Computed values

At the r2SCAN meta-GGA level, HfTaAs [Pnma] shows a shear modulus of 94 GPa and an E of 240 GPa. At the r2SCAN meta-GGA level, La4CuO7 [No. 12] shows a mass density of 6.67 g/cc, an energy above the convex hull of competing phases of -6 meV per atom and a cohesive energy of the solid of 6.51 eV atom⁻¹. At the r²SCAN+D4 level, Si2F7 [No. 12] shows an E_f of -3.3 eV atom⁻¹. At the r²SCAN+U+rVV10 fit to orders, Monte Carlo level, RbMnFeCl6 [No. 47] shows a Néel temperature from energy mapping of 429 K.